Formula, Theory, Work of separation [J/m²], Shortest distance across [Å], Interface dipole [eV]
MgO(100) on a Mg2NF(001) substrate, r2SCAN+rVV10, 1.93, 2.05, -0.117